DFT results

Task: estimate the r2SCAN meta-GGA result for Mg5In (space group P-62m).
Answer: density of states at the Fermi level 0.46 per eV per atom

Q: What does r2SCAN+SOC give for Tl$_{3}$YBi$_{2}$Se$_{6}$ (space group C2/m)?
A: The spin-orbit-induced spin splitting in the valence band is 0.00 meV, the linear-in-k valence-band spin-splitting parameter is 0.00 eV Å, the CB spin splitting is 0.00 meV and the spin-splitting coefficient α$_{CB}$ is 0.00 eV Å.